Formula & System & Method & Remark & Core-level N 1s binding energy (from the Fermi level, calibrated to one measured line) [eV] \\
\hline
uncovered (110) face of tungsten & N atom (bonded to 2 C and Si, and to W of the surface) of intact adsorbed SiMe3(NMe2), adsorbed at a surface density of 0.88 × 10¹⁴ per cm² & RPBE ΔSCF on r²SCAN+rVV10 geometries & its lab check passed, but had no case like this & 399.62 \\